Sr2SiS4 (P21/m) by r2SCAN+rVV10 => crystallographic density Dx 3.26 g/cm3, cohesive energy 4.84 eV atom⁻¹; vs experiment: density 3.23 g/cm³ (monoclinic, X-ray density)
RaGe (P2₁2₁2₁) by r2SCAN => crystallographic density Dx 6.92 g/cm3, energy relative to competing phases 44 meV per atom, cohesive energy 3.17 eV atom⁻¹
Lu2ZrN3 (P63/mmc) by r2SCAN => crystallographic density Dx 10.44 g/cm3, energy relative to competing phases 53 meV per atom, cohesive energy 6.78 eV atom⁻¹, density of states at the Fermi level 0.07 per eV per atom
Os₃Ir₇Al₁₁ (Cmmm) by r2SCAN => crystallographic density Dx 13.04 g/cm3, energy relative to competing phases 14 meV per atom, cohesive energy 6.31 eV atom⁻¹, density of states at the Fermi level 0.14 per eV per atom
NaLa₄Pd₁₅H (R3m), non-spin-polarized by r2SCAN => crystallographic density Dx 9.95 g/cm3, cohesive energy 4.50 eV atom⁻¹, density of states at the Fermi level 0.272 per eV per atom
GaAl4S8 (F-43m) by r2SCAN+rVV10 => crystallographic density Dx 3.01 g/cm3, energy relative to competing phases 68 meV per atom, cohesive energy 4.34 eV atom⁻¹, density of states at the Fermi level 0.60 per eV per atom
Ba₃AuO₄ (Pmma) by r2SCAN+rVV10 => crystallographic density Dx 7.39 g/cm3, energy relative to competing phases 23 meV per atom, cohesive energy 5.02 eV atom⁻¹
Zr₇W₁₆SbO₆₄ (R3) by r2SCAN => crystallographic density Dx 5.06 g/cm3, energy relative to competing phases 56 meV per atom, cohesive energy 6.57 eV atom⁻¹